Simulation summary

| crystal | symmetry | system | functional | remark | result |
|---|---|---|---|---|---|
| amorphous SiO2 between TaN(001) electrodes with 4.0 more O per nm² | - | Si atom (bonded to 3 O at 1.63 to 1.65 Å and 1 Si at 2.41 Å; 1.5 Å from the defect's centre; 3.0 Å into the amorphous SiO2 from the electrode's outer plane) at an O vacancy (3.9 Å into the amorphous SiO2 from the electrode's outer plane) in a stack | PBEsol ΔSCF on r2SCAN geometries | atoms' shifts narrowly missed their lab check; one small model of the interface; the shift's zero is unsure by a few tenths of an eV; the frozen core made Si's shifts 12% too large in test molecules | Si 2p XPS chemical shift from the mean binding energy 3–5.5 Å from the metal electrode in defect-free amorphous SiO2 -0.95 eV; Si 2p initial-state BE shift relative to the average for atoms between 3 and 5.5 Å from the metal in pristine amorphous SiO2 0.01 eV; final-state contribution to the Si 2p core-level shift relative to the average line 3 to 5.5 Å from the metal in defect-free amorphous SiO2 -0.96 eV |
| HI adsorbed on Ru(0001) with a precoverage of 2.9 CH2CHCH2 nm⁻² | - | simulation cell of 1.02 nm² in the surface plane | RPBE//rev-vdW-DF2 | the same calculation in rev-vdW-DF2 missed its lab check on clean surfaces; an adsorbed state may be short-lived | shift in adsorption energy vs. the clean surface (positive if weaker) 0.42 eV |
| α-quartz SiO2 | #154 | S–Hf defect pair (SO–HfSi), charge -1, spin 1/2, about C1 symmetry, nucleus: S with 1 Si at 2.06 Å and 1 Hf at 2.42 Å, part of the defect, 2.42 Å from the atom with the most spin | r2SCAN on HSE06 geometries | this charge is never the stable one; the isotropic part lacks core polarization | ³³S hfcc a_iso 17.7 MHz; b(³³S) [A∥ = a + 2b] 12.6 MHz |
| F elimination from adsorbed ZrF3 to adsorbed ZrF2 on Si-terminated ZrSi2(021) (lattice axes c < a < b) | - | - | harmonic transition-state theory on rev-vdW-DF2 | this method missed its lab check on barriers | log10 of the forward rate constant in s⁻¹ at 200 °C 2.8; log10 of the forward rate constant in s⁻¹ at 300 °C 4.6; log10 of the forward rate constant in s⁻¹ at 400 °C 5.8; common logarithm of the rate constant of the back reaction in s⁻¹ per site, at 300 °C and unit coverages 6.9 |
| amorphous ternary oxide containing gallium and zinc in a mole ratio of 1 to 5 | - | Ga atom (bonded to 5 O; 3.94 Å from the defect) at interstitial H (charge -1; as a hydroxyl; nearest metals Zn at 2.5 Å, Zn at 2.5 Å, Zn at 3.3 Å, Zn at 3.4 Å and Zn at 3.6 Å) | HSE06 on r2SCAN geometries | such values missed their lab check; a learned potential made the glass; it may ionize in a larger cell; metals trap two of the electrons, and in HSE06 such forms are almost never as stable as charge +1 | ⁷¹Ga C_Q 8.9 MHz |
| bond-breaking step HCOOH* → CHOH* + oxygen adatom on rhodium (211) with a preadsorbed CH2CHCH2 density of 2.8 nm⁻² | - | simulation cell of 1.07 nm² in the surface plane | harmonic transition-state theory on rev-vdW-DF2 | this method missed its lab check on clean surfaces' barriers; the layer rearranges into a higher form than its reference, and a lower one may exist; the barrier may be too high, as the path starts above the reactants' lowest state | common logarithm of the rate constant of the back reaction in s⁻¹ per site, at 300 °C and unit coverages 4.8 |
| 0.8 HCl/nm² adsorbed on hydroxylated monoclinic ZrO2(-111) with an initial bridging-OH coverage of 4.5 nm⁻² | - | removal of one surface atom as H2O(g), lateral cell area of 1.33 nm² | rev-vdW-DF2//r2SCAN+rVV10 | not checked against measurements; a rebuilt layer, which a real surface needn't reach; an upper bound | minimum removal energy over the sites sampled, any ligands coming from the surface 1.19 eV |
| Ti_5 cluster supported on a MoSe2 monolayer | - | minimum-energy configuration found, non-reacted with the surface | rev-vdW-DF2 | the same calculation in r2SCAN+rVV10 missed its lab check; rests on an intact structure that is metastable against reacting with the surface | average adatom–adatom binding energy per atom of the cluster, isolated-adatom reference (positive = attractive) 1.39 eV; detachment energy of one atom to an isolated adatom 1.61 eV; formation energy per atom with respect to bulk metal 1.81 eV; binding energy per atom relative to free atoms (positive = bound) 3.58 eV; dissociation energy into adsorbed 3-atom and 2-atom clusters 1.64 eV |
| CH3* on Al3Ti(110) (Al-terminated) with 6.4 I per nm² pre-adsorbed | - | simulation cell of 1.4 nm² in the surface plane | rev-vdW-DF2 | this method missed its lab check on clean surfaces; an adsorbed state may be short-lived; the layer has a lower arrangement that the search missed | adsorption energy (negative values indicate binding) -1.20 eV |
| amorphous ternary oxide containing indium and zinc in a mole ratio of 1 to 3 | - | O atom (bonded to 1 In and 3 Zn; 2.93 Å from the defect) at an O vacancy holding two H (charge +2; as one H on metal and a hydroxyl; the missing O was bonded to 4 Zn; nearest metals Zn at 1.9 Å, Zn at 1.9 Å, Zn at 2.1 Å, Zn at 3.2 Å and Zn at 3.4 Å) | HSE06 on r2SCAN geometries | such values missed their lab check; a learned potential made the glass; the sign means little, as η is near 1 | ¹⁷O quadrupole coupling constant (C_Q) 2.29 MHz |
| interstitial O near the interfaces of the Si(110)/SiO2/HfO2 stack | - | 0.9 Å into the amorphous SiO2 from interface 3, the second interface of SiO2 with HfO2, bonded to 1 Hf + 1 O + 1 Si at charge 0, bonded to 1 Hf + 1 Si at charge -2 | HISS | one site in one model; includes a wider rearrangement of the stack; not converged with the cell's size; the same calculation in HSE06 missed its lab check | Et − Ev (0/-2), Si 0.00 eV |
| gas-phase reaction ScCl3 + CH3SH → Sc(CH3S)Cl2 + HCl | - | - | ωB97M-V//ωB97X-D3(BJ) | this method missed its lab check on transition metals' reaction enthalpies | enthalpy of reaction at 298 K 74.8 kJ/mol; Gibbs free energy change for the reaction at 100 °C and 1 bar 76.7 kJ/mol; Gibbs free energy change for the reaction at 200 °C and 1 bar 77.8 kJ/mol; Gibbs free energy change for the reaction at 300 °C and 1 bar 78.9 kJ/mol; Gibbs free energy change for the reaction at 400 °C and 1 bar 79.9 kJ/mol |
| surface-fluorinated monoclinic HfO2(001) bearing 7.6 bridging fluorine atoms per square nanometer | - | surface Hf atom (bonded to 4 O and 2 F, and to F of the adsorbate; 0.9 Å below the adsorbate-free surface's top heavy atom) beside intact adsorbed MoF6, adsorbed at a surface density of 0.95 × 10¹⁴ per cm² | HSE06 ΔSCF on r2SCAN+rVV10 geometries | its lab check passed, but had no case like this; one of several forms of this termination; the surface is metastable, as it has a lower form; partly dissociated, with a bond stretched by over 18%; at best metastable, as a reacted form is lower; less sure for a transition metal in a compound | Hf 4f7/2 core-level shift with respect to the substrate line 0.31 eV |
| SiH4 adsorbed on Mo(110) precovered with 2.3 acac per nm² | - | 1.75 nm² cell, acac: acetylacetonate | r2SCAN+rVV10//rev-vdW-DF2 | the same calculation in rev-vdW-DF2 missed its lab check on clean surfaces; an adsorbed state may be short-lived; it may split as it lands; the layer has a lower arrangement that the search missed | adsorption energy (negative values indicate binding) -2.66 eV |
| amorphous ternary oxide containing indium and zinc in a mole ratio of 1 to 1 | - | In atom (bonded to 6 O at 2.12 to 2.55 Å), pristine, quenched model 5 | r2SCAN with semicore states | such values missed their lab check, which had only other elements; a learned potential made the glass | indium-115 quadrupolar coupling C_Q -107 MHz |
| amorphous oxide with a metal composition of In:Ga:Zn = 1:4:1 | - | O atom (bonded to 2 Ga and 1 Zn; 3.05 Å from the defect) at interstitial H (charge +1; as a hydroxyl; nearest metals Zn at 2.5 Å, Ga at 2.5 Å, Ga at 2.6 Å, Zn at 2.6 Å and Ga at 2.7 Å) | r2SCAN | such values missed their lab check; a learned potential made the glass | ¹⁷O quadrupole coupling constant (C_Q) 5.76 MHz; EFG asymmetry parameter η 0.46 |
| β-Si3N4 | P63/m | Hf on Si's site next to Mg on Si's site, charge 0 | r2SCAN | such values missed their lab check | ΔEB(N 1s) w.r.t. perfect bulk (initial-state approx., 1 atom, 1.2 Å from defect center) -1.69 eV; ΔEB(N 1s) w.r.t. perfect bulk (initial-state approx., 1 atom, 2.1 Å from defect center) 2.45 eV; ΔEB(N 1s) w.r.t. perfect bulk (initial-state approx., 1 atom, 2.2 Å from defect center) 2.70 eV; ΔEB(N 1s) w.r.t. perfect bulk (initial-state approx., 1 atom, 2.4 Å from defect center) -1.65 eV; ΔEB(N 1s) w.r.t. perfect bulk (initial-state approx., 1 atom, 2.5 Å from defect center) -0.63 eV; ΔEB(Si 2p) w.r.t. perfect bulk (initial-state approx., 1 atom, 2.8 Å from defect center) -0.85 eV |
| GaN | - | F–Ca defect pair (F_i–Ca_Ga), charge -1, spin 1/2, about C1 symmetry, nucleus: N with 4 Ga at 1.94 to 1.96 Å, 2.72 Å from the atom with the most spin | PBEsol on HSE06 geometries | the sign means little, as η is near 1 | ¹⁴N quadrupole coupling constant e²qQ/h -0.26 MHz |
| In2O3 (amorphous) | - | In atom (bonded to 5 O; 2.89 Å from the defect) at interstitial H (charge +1; as a hydroxyl; nearest metals In at 2.6 Å, In at 2.7 Å, In at 2.7 Å, In at 2.9 Å and In at 2.9 Å) | r2SCAN | such values missed their lab check, which had only other elements; a learned potential made the glass | indium-115 quadrupolar coupling C_Q 105 MHz; EFG asymmetry parameter η 0.71 |
| Al(Me-amd)(C2H5)* → Al(C2H5)* + Me-amd* on Al/Ru-terminated RuAl(110) | - | Me-amd: N,N'-dimethylacetamidinate | rev-vdW-DF2 | this method missed its lab check | ETS − EIS, with the adsorbed reactant as initial state 0.32 eV |
| hydroxylated wurtzite ZnO(0001) (5.6 bridging OH/nm²) | - | surface Zn atom (bonded to 3 O, and to O of the adsorbate; 1.4 Å below the adsorbate-free surface's top heavy atom) beside intact adsorbed acetylacetone (enol), adsorbed at a surface density of 0.92 × 10¹⁴ per cm² | r2SCAN ΔSCF on r2SCAN+rVV10 geometries | the slab has an unscreened polarization field; the slab's own field lowers the top's lines by roughly 0.2 eV against the substrate's; its calibration, in a metal, may not carry over; at best metastable, as a reacted form is lower; a bond of the surface opens | Zn 2p3/2 BE (vs. E_vac of the adsorbate-free surface, one-point calibration to experiment) 1024.47 eV |
| bare Ir(111) substrate | - | ordered monolayer of the carboxylic acid C13H10O2 (R-COOH → RCOO* + ½ H2, R = biphenyl-4-yl), 3.93 molecules/nm², 2 per cell | rev-vdW-DF2 | not checked against measurements | surface work function prior to functionalisation 5.80 eV |
| α-Al2O3 | - | Mo-for-Al substitution (MoAl), charge -1, spin 1, about C3 symmetry, nucleus: Mo with 6 O at 2.10 to 2.12 Å, part of the defect and with the most spin | r2SCAN on HSE06 geometries | not checked against measurements | ⁹⁵Mo quadrupolar coupling constant CQ 6.78 MHz |
| Ta substituting for Sc at the Σ5 (310)[001] symmetric tilt grain boundary in L12 Al3Sc | - | substituting for Sc 1.9 Å from the boundary plane, one solute atom per 1.06 nm² | r2SCAN | not checked against measurements | segregation energy from substitutional solution in the Al3Sc bulk (negative when the solute is bound) -0.21 eV |